Computed values

- initially bare TiN(100), with N replaced by 2 O at 11.2 per nm², recoil ejection of O from the surface, momentum imparted along the outward normal to O lying 0.08 Å below the uppermost atom and held to the surface by 2 O-Ti bonds, 0.71 nm² surface cell at 0 K: r²SCAN mean O–Ti anchoring bond length, pre-kick 1.83 angstrom, net Bader charge of the kicked oxygen atom prior to recoil -1.11 e, average Bader charge on the bonded Ti neighbours prior to recoil 2.13 e